First-principles data

tetragonal BiNbO4 (bismuth niobate) [I41/amd] was studied in PBEsol, where its elastic constant C13 equals 86.38 GPa, its elastic constant C33 equals 239.6 GPa, its elastic constant C44 equals 25.79 GPa, its Poisson's ratio (Hill average) equals 0.373, its longitudinal speed of sound in a polycrystal equals 5.069 km/s and its transverse speed of sound in a polycrystal equals 2.281 km/s. rhombohedral CaZnGa2 [R-3m] was studied in PBEsol, where its elastic constant C13 equals 32.12 GPa, its elastic constant C33 equals 63.77 GPa, its elastic constant C44 equals 35.11 GPa, its Drude plasma energy (mean over directions) equals 5.448 eV, its Drude plasma energy (in the basal plane) equals 5.852 eV and its Drude plasma energy (along c) equals 4.533 eV. tetragonal CaGa2SiN4 [I-42m] was studied in PBEsol, where its elastic constant C13 equals 140.6 GPa, its elastic constant C33 equals 133.0 GPa, its elastic constant C44 equals 124.3 GPa, its Poisson's ratio (Hill average) equals 0.301, its longitudinal speed of sound in a polycrystal equals 7.217 km/s and its transverse speed of sound in a polycrystal equals 3.849 km/s. Within PBEsol, rhombohedral Mo2AuC [R-3m] is found to have an elastic constant C13 of 186.8 GPa, an elastic constant C33 of 369.4 GPa, an elastic constant C44 of 99.92 GPa, a Drude plasma energy (mean over directions) of 4.854 eV, a Drude plasma energy (in the basal plane) of 4.722 eV and a Drude plasma energy (along c) of 5.108 eV. Within rev-vdW-DF2, trigonal Mg2In2S3Te2 [P-3m1] is found to have an elastic constant C13 of 13.29 GPa, an elastic constant C33 of 50.06 GPa, an elastic constant C44 of 12.57 GPa and a Poisson's ratio (Hill average) of 0.279. Within PBEsol, BaRhCu2 [R3m] is found to have an elastic constant C13 of 20.90 GPa, an elastic constant C33 of 111.3 GPa, an elastic constant C44 of 7.62 GPa, a Drude plasma energy (mean over directions) of 4.220 eV, a Drude plasma energy (in the basal plane) of 4.896 eV and a Drude plasma energy (along c) of 2.341 eV. rhombohedral BeHgCd2S4 [R3m] was studied in HSE06, where its elastic constant C13 equals 47.74 GPa, its elastic constant C33 equals 133.7 GPa, its elastic constant C44 equals 18.17 GPa, its Poisson's ratio (Hill average) equals 0.378, its longitudinal speed of sound in a polycrystal equals 4.069 km/s and its transverse speed of sound in a polycrystal equals 1.800 km/s. rhombohedral TiNbC2 [R3m] was studied in HSE06, where its elastic constant C13 equals 141.4 GPa, its elastic constant C33 equals 665.5 GPa, its elastic constant C44 equals 127.6 GPa, its Poisson's ratio (Hill average) equals 0.254, its longitudinal speed of sound in a polycrystal equals 8.931 km/s and its transverse speed of sound in a polycrystal equals 5.128 km/s. Within rev-vdW-DF2, rhombohedral ordered InSe0.5S0.5 [R3m] is found to have an elastic constant C13 of 12.48 GPa, an elastic constant C33 of 32.04 GPa, an elastic constant C44 of 10.13 GPa and a Poisson's ratio (Hill average) of 0.261. trigonal ordered LuTlS0.5Se1.5 [P3m1] was studied in PBEsol, where its elastic constant C13 equals 30.83 GPa, its elastic constant C33 equals 90.17 GPa, its elastic constant C44 equals 27.11 GPa, its Poisson's ratio (Hill average) equals 0.263, its longitudinal speed of sound in a polycrystal equals 3.188 km/s and its transverse speed of sound in a polycrystal equals 1.808 km/s. Within PBEsol, rhombohedral ordered In0.2Al0.8P0.6As0.4 [R3m] is found to have an elastic constant C13 of 41.53 GPa, an elastic constant C33 of 147.3 GPa, an elastic constant C44 of 34.73 GPa, a Poisson's ratio (Hill average) of 0.278, a Vickers hardness (empirical estimate) of 6.006 GPa and a longitudinal speed of sound in a polycrystal of 6.117 km/s. trigonal In5AlP3As3 [P3m1] was studied in PBEsol, where its elastic constant C13 equals 35.67 GPa, its elastic constant C33 equals 119.3 GPa, its elastic constant C44 equals 27.36 GPa, its Poisson's ratio (Hill average) equals 0.289, its Vickers hardness (empirical estimate) equals 4.707 GPa and its longitudinal speed of sound in a polycrystal equals 4.620 km/s. tetragonal CuAl3As2Se2 [P-4m2] was studied in PBEsol, where its elastic constant C13 equals 57.41 GPa, its elastic constant C33 equals 100.1 GPa, its elastic constant C44 equals 42.88 GPa, its Poisson's ratio (Hill average) equals 0.301, its longitudinal speed of sound in a polycrystal equals 5.253 km/s and its transverse speed of sound in a polycrystal equals 2.801 km/s. Sn2SiGeO8 [I-4m2] was studied in PBEsol, where its elastic constant C13 equals 138.5 GPa, its elastic constant C33 equals 422.9 GPa, its elastic constant C44 equals 71.51 GPa, its Poisson's ratio (Hill average) equals 0.321, its longitudinal speed of sound in a polycrystal equals 7.235 km/s and its transverse speed of sound in a polycrystal equals 3.718 km/s. Within HSE06, rhombohedral Sc2SeP [R-3m] is found to have an elastic constant C13 of 58.40 GPa, an elastic constant C33 of 166.1 GPa, an elastic constant C44 of 76.63 GPa, a Poisson's ratio (Hill average) of 0.217, a longitudinal speed of sound in a polycrystal of 6.563 km/s and a transverse speed of sound in a polycrystal of 3.943 km/s. rhombohedral Ba4N2HCl [R-3m] was studied in HSE06, where its elastic constant C13 equals 21.87 GPa, its elastic constant C33 equals 65.17 GPa, its elastic constant C44 equals 19.19 GPa, its Poisson's ratio (Hill average) equals 0.280, its longitudinal speed of sound in a polycrystal equals 3.635 km/s and its transverse speed of sound in a polycrystal equals 2.011 km/s.